GeSSe (P21/c), sheet, 2 layers
functional: HSE06+D3
cleaving energy: 0.18 J/m²